Task: estimate the PBE+D3(BJ) result for IrPtO4 [P-3m1].
Answer: E_f -0.5 eV/atom

Task: estimate the GGA-PBE result for Ti3TaNi2Al6 [P2/m].
Answer: density of states N(E) averaged over approximately EF ± 0.4 eV 0.610 states/eV per atom